compound, symmetry, system, theory, remark, formation enthalpy [eV]
Ga2In3Sb5, Cm, "Ga_i^{0} defect, 30-atom cell, from the pure elements", r²SCAN+rVV10, -, 1.77
Sn3Ga3Nb10, P1, "V_Ga^{0} defect (next to 2 Ga and 8 Nb), 32-atom cell, from the pure elements", r²SCAN+SOC, doubtful: it includes the strain energy of another functional's geometry, 3.31
ScRu6P4, P-6m2, "neutral H interstitial, 33-atom cell, from the pure elements", GGA-PBEsol, -, 0.27
Zn2CuPd6, Fmmm, "H_i^{0} defect, 27-atom cell, from the pure elements", HSE06, doubtful: it includes the strain energy of another functional's geometry, -0.28
MoTa2N3, P-62m, "Ta_Mo^{0} defect, 36-atom cell, from the pure elements", LDA, doubtful: it includes the strain energy of another functional's geometry, -2.13
Ga7InP2As6, Cmm2, "As_Ga^{0} defect (site 1 of 5), 32-atom cell, from the pure elements", r²SCAN, -, 2.46
Zn4PtBa, Pmma, "V_Zn^{0} defect (site 2 of 3), 24-atom cell, from the pure elements", HSE06, doubtful: it includes the strain energy of another functional's geometry, 0.58
ZrHf2S4Se2, P-3m1, "Zr_i^{0} defect, 36-atom cell, from the pure elements", LDA, doubtful: it includes the strain energy of another functional's geometry, -2.51
La2RhAu3Zn4, P-4m2, "neutral Zn vacancy (site 1 of 3), 30-atom cell, from the pure elements", r²SCAN+SOC, -, 1.05
AuPd3Ca2, R-3m, "Au_Pd^{0} defect, 24-atom cell, from the pure elements", GGA-PBEsol, -, -0.08
MgKRbH4, I4mm, "K_i^{0} defect, 63-atom cell, from the pure elements", r²SCAN+D3(BJ), -, 3.00
Si6CGe5, C222, "V_Si^{0} defect (next to 4 Ge), 24-atom cell, from the pure elements", MS-PBEl, doubtful: it includes the strain energy of another functional's geometry, 2.36